Computed values

Formula  Space group  Case  Method  Remark  Result
FePd3  R-3m  -  phonons alone in PBEsol, with the spins held in order, at 300 K  -  phonon-limited electrical resistivity at 300 K 4.15 uOhm cm; electron MFP for e-ph scattering ℓ_e-ph(300 K) 58.1 nm
1T-CrTe2  -  -  phonons alone in PBEsol, with the spins held in order, at 300 K  relaxed again to a volume 9% smaller than its try's  phonon-limited electrical resistivity at 300 K 39.15 uOhm cm; electron MFP for e-ph scattering ℓ_e-ph(300 K) 9.6 nm
inverse Heusler Fe2CoAl  -  -  phonons alone in PBEsol, with the spins held in order, at 300 K  -  phonon-limited electrical resistivity at 300 K 12.35 uOhm cm; electron MFP for e-ph scattering ℓ_e-ph(300 K) 14.8 nm
TaRe2Al  Fm-3m  spin-orbit: if heavy  the Boltzmann equation for a metal (on r²SCAN's electron-phonon coupling, with PBEsol's spin-orbit correction)  -  phonon-limited electrical resistivity at 300 K 15.60 uOhm cm; ρ_ph(300 K) along the best-conducting direction (r2SCAN, SOC-corrected where applicable) 15.60 uOhm cm; ratio of worst-direction to best-direction resistivity in r2SCAN, after any SOC correction 1.00; conduction-electron mean free path at 300 K calculated with r2SCAN plus any correction for spin-orbit interaction 5.2 nm; electron Drude lifetime τ_D at T = 300 K from r2SCAN, with spin–orbit correction if any 9.6 fs; electrical resistivity of a square nanowire 8 nm wide at 300 K (r2SCAN, with any SOC correction) 25.3 uOhm cm
Hf2ZrB2C2  R3m  spin-orbit: if heavy  the Boltzmann equation for a metal (on r²SCAN's electron-phonon coupling, with PBEsol's spin-orbit correction)  -  phonon-limited electrical resistivity at 300 K 14.40 uOhm cm; ρ_ph(300 K) along the best-conducting direction (r2SCAN, SOC-corrected where applicable) 13.44 uOhm cm; ratio of worst-direction to best-direction resistivity in r2SCAN, after any SOC correction 1.11; conduction-electron mean free path at 300 K calculated with r2SCAN plus any correction for spin-orbit interaction 18.0 nm; electron Drude lifetime τ_D at T = 300 K from r2SCAN, with spin–orbit correction if any 21.3 fs; electrical resistivity of a square nanowire 8 nm wide at 300 K (r2SCAN, with any SOC correction) 42.7 uOhm cm
ScRh2In  P4/mmm  spin-orbit: if heavy  phonons alone in r²SCAN, at 300 K  -  phonon-limited electrical resistivity at 300 K 10.74 uOhm cm; conduction-electron mean free path at 300 K calculated with r2SCAN plus any correction for spin-orbit interaction 48.6 nm
Mg2Cu3Al  R-3m  spin-orbit: if heavy  phonons alone in r²SCAN, at 300 K  -  phonon-limited electrical resistivity at 300 K 5.75 uOhm cm; conduction-electron mean free path at 300 K calculated with r2SCAN plus any correction for spin-orbit interaction 23.4 nm
PdAlO2  R-3m  spin-orbit: if heavy  phonons alone in r²SCAN, at 300 K  -  phonon-limited electrical resistivity at 300 K 4.02 uOhm cm; conduction-electron mean free path at 300 K calculated with r2SCAN plus any correction for spin-orbit interaction 59.3 nm
Ti2Cu2Be15  R-3m  spin-orbit: if heavy  phonons alone in r²SCAN, at 300 K  -  phonon-limited electrical resistivity at 300 K 15.06 uOhm cm; conduction-electron mean free path at 300 K calculated with r2SCAN plus any correction for spin-orbit interaction 10.8 nm
L12 Cu3Al  Pm-3m  spin-orbit: if heavy  phonons alone in r²SCAN, at 300 K  -  phonon-limited electrical resistivity at 300 K 3.99 uOhm cm; conduction-electron mean free path at 300 K calculated with r2SCAN plus any correction for spin-orbit interaction 18.6 nm
CuBe7B2  P4mm  spin-orbit: if heavy  phonons alone in r²SCAN, at 300 K  -  phonon-limited electrical resistivity at 300 K 8.37 uOhm cm; conduction-electron mean free path at 300 K calculated with r2SCAN plus any correction for spin-orbit interaction 21.3 nm
ScZr5Be2B10  Amm2  spin-orbit: if heavy  phonons alone in r²SCAN, at 300 K  -  phonon-limited electrical resistivity at 300 K 10.46 uOhm cm; conduction-electron mean free path at 300 K calculated with r2SCAN plus any correction for spin-orbit interaction 17.3 nm
K3Tc4O12  P4/mmm  spin-orbit: if heavy  phonons alone in r²SCAN, at 300 K  -  phonon-limited electrical resistivity at 300 K 8.81 uOhm cm; conduction-electron mean free path at 300 K calculated with r2SCAN plus any correction for spin-orbit interaction 14.2 nm
YScFe4  F-43m  -  phonons alone in PBEsol, with the spins held in order, at 300 K  relaxed again to a volume 9% smaller than its try's  phonon-limited electrical resistivity at 300 K 23.21 uOhm cm; electron MFP for e-ph scattering ℓ_e-ph(300 K) 5.7 nm
Ti3VB6  Amm2  spin-orbit: if heavy  phonons alone in r²SCAN, at 300 K  -  phonon-limited electrical resistivity at 300 K 15.66 uOhm cm; conduction-electron mean free path at 300 K calculated with r2SCAN plus any correction for spin-orbit interaction 13.7 nm
TiW2C3  P63/mmc  spin-orbit: if heavy  the Boltzmann equation for a metal (on r²SCAN's electron-phonon coupling, with PBEsol's spin-orbit correction)  -  phonon-limited electrical resistivity at 300 K 28.76 uOhm cm; ρ_ph(300 K) along the best-conducting direction (r2SCAN, SOC-corrected where applicable) 24.03 uOhm cm; ratio of worst-direction to best-direction resistivity in r2SCAN, after any SOC correction 1.98; conduction-electron mean free path at 300 K calculated with r2SCAN plus any correction for spin-orbit interaction 14.1 nm; electron Drude lifetime τ_D at T = 300 K from r2SCAN, with spin–orbit correction if any 28.7 fs; electrical resistivity of a square nanowire 8 nm wide at 300 K (r2SCAN, with any SOC correction) 51.5 uOhm cm
Mn4Ni3As4  P-43m  -  phonons alone in PBEsol, with the spins held in order, at 300 K  -  phonon-limited electrical resistivity at 300 K 37.90 uOhm cm; electron MFP for e-ph scattering ℓ_e-ph(300 K) 4.3 nm
ScZrN2  P4/mmm  spin-orbit: if heavy  phonons alone in r²SCAN, at 300 K  -  phonon-limited electrical resistivity at 300 K 10.69 uOhm cm; conduction-electron mean free path at 300 K calculated with r2SCAN plus any correction for spin-orbit interaction 10.7 nm
V3CrCoB4  Cm  spin-orbit: if heavy  phonons alone in r²SCAN, at 300 K  -  phonon-limited electrical resistivity at 300 K 29.23 uOhm cm; conduction-electron mean free path at 300 K calculated with r2SCAN plus any correction for spin-orbit interaction 5.6 nm
Fe2CoRh  P4/mmm  -  phonons alone in PBEsol, with the spins held in order, at 300 K  -  phonon-limited electrical resistivity at 300 K 3.91 uOhm cm; electron MFP for e-ph scattering ℓ_e-ph(300 K) 52.9 nm
Mn2FeB4  Immm  -  phonons alone in PBEsol, with the spins held in order, at 300 K  -  phonon-limited electrical resistivity at 300 K 69.37 uOhm cm; electron MFP for e-ph scattering ℓ_e-ph(300 K) 1.7 nm
Sc4TiB4N3  P-3m1  spin-orbit: if heavy  phonons alone in r²SCAN, at 300 K  -  phonon-limited electrical resistivity at 300 K 32.04 uOhm cm; conduction-electron mean free path at 300 K calculated with r2SCAN plus any correction for spin-orbit interaction 11.4 nm
Li3Mn5Ni5Ge5  C2  -  phonons alone in PBEsol, with the spins held in order, at 300 K  -  phonon-limited electrical resistivity at 300 K 16.55 uOhm cm; electron MFP for e-ph scattering ℓ_e-ph(300 K) 11.1 nm
MgZr3C  Pm-3m  spin-orbit: if heavy  phonons alone in r²SCAN, at 300 K  -  phonon-limited electrical resistivity at 300 K 33.01 uOhm cm; conduction-electron mean free path at 300 K calculated with r2SCAN plus any correction for spin-orbit interaction 5.2 nm